First-principles data

An N atom (bonded to 3 Rh of the surface) of reacted NF3 (split into N (on Rh) and 3 × F (on Rh)) on clean (111) surface of rhodium (adsorbed at a surface density of 1.01 × 10¹⁴ per cm²) was studied in r2SCAN+rVV10 (remark: other products may be lower), where its shortest N–Rh bond length to the surface equals 1.87 Å, its longest N–Rh(surf) bond length equals 1.89 Å and its height above the topmost non-hydrogen atom of the adsorbate-free surface equals 1.1 Å.